Computed values

When the H-vacancy pair (H_i–V_Ga) in GaSb (gallium antimonide) (global-minimum configuration found for each charge state) is calculated with DD-r2SCAN (remark: not checked against measurements), the lowest principal value of the elastic dipole (positive if it expands the crystal) (charge -1, Fermi level at the valence band top) is -7.7 eV, the middle principal value of the elastic dipole (positive if it expands the crystal) (charge -1, Fermi level at the valence band top) is -2.3 eV and the highest principal value of the elastic dipole (positive if it expands the crystal) (charge -1, Fermi level at the valence band top) is -1.7 eV.
We ran TASK on V_O+NH near the interface of amorphous SiO2 on amorphous InGaZnO4 (distance from interface 1 into the amorphous InGaZnO4: 3.3 Å) (remark: one site in one model; the glass itself may hold the carrier; the passivant doesn't stay bonded at the defect; includes a wider rearrangement of the stack; an unsure charge correction; its depth differs with its charge; the same calculation in HSE06 missed its lab check) and found that its transition level above valence band of amorphous InGaZnO4 (+6/+4) is 0.09 eV and its transition level above valence band of amorphous InGaZnO4 (+4/+2) is 0.80 eV.
When the gas-phase ion-pair formation e⁻ + Ru(NH2)(hfac)(CO)2 → Ru(hfac)(CO)2⁺ + NH2⁻ + e⁻ (hfac: hexafluoroacetylacetonato) is calculated with ωB97M-V//ωB97X-D3(BJ) (remark: not checked against measurements), the thermochemical threshold energy at 0 K is 9.82 eV.
When Na at the Ga position (Na_Ga) in beta-gallium oxide (Ga site surrounded by 6 O atoms averaging 2.00 Å away, m_tot(q = 0) = 0 μB, m_tot(q = -1) = 1 μB) is calculated with DD-r2SCAN (remark: a lower electronic state was found; one vibration describes it poorly; from an extrapolated curve; such barriers missed their lab check, and real ones can be far lower), the classical capture barrier from the configuration-coordinate curves (electron capture at charge 0) is 0.09 eV and the Marcus capture barrier (electron capture at charge 0) is 0.00 eV.